Calculated properties

Compound  Symmetry  System  Functional  RPA site-preference energy of CO (top minus best other site) [eV]
Pt3Ag  R-3m  (0001) surface  the study of adsorption in the RPA (on RPBE's orbitals and structures)  -0.05
NaHfIr4AlSi2  P4/mmm  (001) surface, sites: 2  the study of adsorption in the RPA (on RPBE's orbitals and structures)  0.00
CaSmPt2  Amm2  (001) surface  the study of adsorption in the RPA (on RPBE's orbitals and structures)  0.02
B33 nitinol  -  (010) facet  the study of adsorption in the RPA (on RPBE's orbitals and structures)  0.53
Pt2CuIn  P4/mmm  (111) surface, sites: 2  the study of adsorption in the RPA (on RPBE's orbitals and structures)  -0.08